Cs2 K4 Pd1 Pt3 Rb2 Te8 (space group P1) by SCAN+rVV10 (remark: doubtful: it includes the strain energy of another functional's geometry) -> alloy formation enthalpy from the C2 parent compounds CsRbK2Pt2Te4 and CsRbK2Pd2Te4 1.073 meV atom⁻¹